DFT results

At the PBEsol + Boltzmann transport with a constant mean free path level, ZrCuSn (space group Pnma) (DFT-r2SCAN optimised structure, b_0 < a_0 < c_0) (remark: not checked against measurements) shows an orbital MR (B ⊥ I, Bλ = 100 T nm, three-axis average) of 1.5 %, an orbital MR (B ⊥ I, Bλ = 1000 T nm, three-axis average) of 40 %, a three-axis-averaged longitudinal orbital magnetoresistance at Bλ = 100 T·nm of 0.83 % and a three-axis-averaged longitudinal orbital magnetoresistance at Bλ = 1000 T·nm of 22 %. At the r2SCAN + Boltzmann transport with a constant mean free path level, HfCo6Ge6 (space group P6/mmm) (r2SCAN structure) (remark: not checked against measurements) shows an orbital MR (B ⊥ I, Bλ = 100 T nm, three-axis average) of 1.8 %, an orbital MR (B ⊥ I, Bλ = 1000 T nm, three-axis average) of 45 %, a three-axis-averaged longitudinal orbital magnetoresistance at Bλ = 100 T·nm of 0.61 % and a three-axis-averaged longitudinal orbital magnetoresistance at Bλ = 1000 T·nm of 14 %. According to PBEsol + Boltzmann transport with a constant mean free path, Pt13In9 (space group C2/m) (r2SCAN structure, axes b < c < a) (remark: not checked against measurements) has an orbital MR (B ⊥ I, Bλ = 100 T nm, three-axis average) of 3.7 %, an orbital MR (B ⊥ I, Bλ = 1000 T nm, three-axis average) of 80 %, a three-axis-averaged longitudinal orbital magnetoresistance at Bλ = 100 T·nm of 1.9 % and a three-axis-averaged longitudinal orbital magnetoresistance at Bλ = 1000 T·nm of 27 %. According to LAK + Boltzmann transport with a constant mean free path, MAX-phase Zr2InN (structure optimized with r2SCAN) (remark: not checked against measurements) has an orbital MR (B ⊥ I, Bλ = 100 T nm, three-axis average) of 1.3 %, an orbital MR (B ⊥ I, Bλ = 1000 T nm, three-axis average) of 41 %, a three-axis-averaged longitudinal orbital magnetoresistance at Bλ = 100 T·nm of 0.46 % and a three-axis-averaged longitudinal orbital magnetoresistance at Bλ = 1000 T·nm of 12 %. At the LAK + Boltzmann transport with a constant mean free path level, Hf2PbC (space group P63/mmc) (structure optimized with r2SCAN) (remark: not checked against measurements) shows an orbital MR (B ⊥ I, Bλ = 100 T nm, three-axis average) of 1.6 %, an orbital MR (B ⊥ I, Bλ = 1000 T nm, three-axis average) of 42 %, a three-axis-averaged longitudinal orbital magnetoresistance at Bλ = 100 T·nm of 0.83 % and a three-axis-averaged longitudinal orbital magnetoresistance at Bλ = 1000 T·nm of 13 %. At the r2SCAN+SOC + Boltzmann transport with a constant mean free path level, Sr2Pd2Al (space group Fdd2) (at the r2SCAN equilibrium geometry, lattice constants ordered c < a < b) (remark: not checked against measurements) shows an orbital MR (B ⊥ I, Bλ = 100 T nm, three-axis average) of 3.0 %, an orbital MR (B ⊥ I, Bλ = 1000 T nm, three-axis average) of 75 %, a three-axis-averaged longitudinal orbital magnetoresistance at Bλ = 100 T·nm of 1.1 % and a three-axis-averaged longitudinal orbital magnetoresistance at Bλ = 1000 T·nm of 18 %. According to PBEsol + Boltzmann transport with a constant mean free path, Pt5Se4 (space group P21/c) (DFT-r2SCAN optimised structure, b_0 < a_0 < c_0) (remark: not checked against measurements) has an orbital MR (B ⊥ I, Bλ = 100 T nm, three-axis average) of 4.5 %, an orbital MR (B ⊥ I, Bλ = 1000 T nm, three-axis average) of 100 %, a three-axis-averaged longitudinal orbital magnetoresistance at Bλ = 100 T·nm of 3.0 % and a three-axis-averaged longitudinal orbital magnetoresistance at Bλ = 1000 T·nm of 50 %. According to HSE06 + Boltzmann transport with a constant mean free path, Zr9Ni11 (space group I4/m) (structure optimized with r2SCAN) (remark: not checked against measurements) has an orbital MR (B ⊥ I, Bλ = 100 T nm, three-axis average) of 4.8 %, an orbital MR (B ⊥ I, Bλ = 1000 T nm, three-axis average) of 120 %, a three-axis-averaged longitudinal orbital magnetoresistance at Bλ = 100 T·nm of 2.4 % and a three-axis-averaged longitudinal orbital magnetoresistance at Bλ = 1000 T·nm of 31 %. According to HSE06 + Boltzmann transport with a constant mean free path, SrAg2Si2 (space group I4/mmm) (structure optimized with r2SCAN) (remark: not checked against measurements) has an orbital MR (B ⊥ I, Bλ = 100 T nm, three-axis average) of 0.43 %, an orbital MR (B ⊥ I, Bλ = 1000 T nm, three-axis average) of 19 %, a three-axis-averaged longitudinal orbital magnetoresistance at Bλ = 100 T·nm of 0.25 % and a three-axis-averaged longitudinal orbital magnetoresistance at Bλ = 1000 T·nm of 12 %. At the PBEsol + Boltzmann transport with a constant mean free path level, Y3Zn11 (space group Immm) (r²SCAN geometry, a < b < c setting) (remark: not checked against measurements) shows an orbital MR (B ⊥ I, Bλ = 100 T nm, three-axis average) of 3.9 %, an orbital MR (B ⊥ I, Bλ = 1000 T nm, three-axis average) of 86 %, a three-axis-averaged longitudinal orbital magnetoresistance at Bλ = 100 T·nm of 1.7 % and a three-axis-averaged longitudinal orbital magnetoresistance at Bλ = 1000 T·nm of 29 %. According to LAK + Boltzmann transport with a constant mean free path, CaAu4Cd2 (space group I4/mmm) (structure optimized with r2SCAN) (remark: not checked against measurements) has an orbital MR (B ⊥ I, Bλ = 100 T nm, three-axis average) of 3.4 %, an orbital MR (B ⊥ I, Bλ = 1000 T nm, three-axis average) of 63 %, a three-axis-averaged longitudinal orbital magnetoresistance at Bλ = 100 T·nm of 2.3 % and a three-axis-averaged longitudinal orbital magnetoresistance at Bλ = 1000 T·nm of 27 %. According to PBEsol + Boltzmann transport with a constant mean free path, Ca (space group Im-3m) (structure optimized with r2SCAN) (remark: not checked against measurements; the lattice has imaginary phonons at 295 K in one or more functionals) has an orbital MR (B ⊥ I, Bλ = 100 T nm, three-axis average) of 2.8 %, an orbital MR (B ⊥ I, Bλ = 1000 T nm, three-axis average) of 60 %, a three-axis-averaged longitudinal orbital magnetoresistance at Bλ = 100 T·nm of 2.5 % and a three-axis-averaged longitudinal orbital magnetoresistance at Bλ = 1000 T·nm of 54 %. According to r2SCAN + Boltzmann transport with a constant mean free path, MgRuSn4 (space group I4/mcm) (structure optimized with r2SCAN) (remark: not checked against measurements) has an orbital MR (B ⊥ I, Bλ = 100 T nm, three-axis average) of 5.0 %, an orbital MR (B ⊥ I, Bλ = 1000 T nm, three-axis average) of 130 %, a three-axis-averaged longitudinal orbital magnetoresistance at Bλ = 100 T·nm of 2.1 % and a three-axis-averaged longitudinal orbital magnetoresistance at Bλ = 1000 T·nm of 23 %. At the r2SCAN+SOC + Boltzmann transport with a constant mean free path level, LaIr2Ge2 (space group P4/nmm) (r2SCAN structure) (remark: not checked against measurements) shows an orbital MR (B ⊥ I, Bλ = 100 T nm, three-axis average) of 1.0 %, an orbital MR (B ⊥ I, Bλ = 1000 T nm, three-axis average) of 31 %, a three-axis-averaged longitudinal orbital magnetoresistance at Bλ = 100 T·nm of 0.22 % and a three-axis-averaged longitudinal orbital magnetoresistance at Bλ = 1000 T·nm of 4.9 %. According to PBEsol + Boltzmann transport with a constant mean free path, AgAuTe4 (space group P2/c) (r2SCAN structure, axes b < a < c) (remark: not checked against measurements; without dispersion, so weakly bound layers or chains may lie too far apart; its Fermi surface is small, so slight doping could change this greatly; it has a gap, or nearly one, in some functional, so may be no metal) has an orbital MR (B ⊥ I, Bλ = 100 T nm, three-axis average) of 4.7 %, an orbital MR (B ⊥ I, Bλ = 1000 T nm, three-axis average) of 230 %, a three-axis-averaged longitudinal orbital magnetoresistance at Bλ = 100 T·nm of 1.8 % and a three-axis-averaged longitudinal orbital magnetoresistance at Bλ = 1000 T·nm of 25 %. At the LAK + Boltzmann transport with a constant mean free path level, HfAs2 (space group Pnma) (DFT-r2SCAN optimised structure, b_0 < a_0 < c_0) (remark: not checked against measurements) shows an orbital MR (B ⊥ I, Bλ = 100 T nm, three-axis average) of 3.5 %, an orbital MR (B ⊥ I, Bλ = 1000 T nm, three-axis average) of 100 %, a three-axis-averaged longitudinal orbital magnetoresistance at Bλ = 100 T·nm of 1.5 % and a three-axis-averaged longitudinal orbital magnetoresistance at Bλ = 1000 T·nm of 17 %.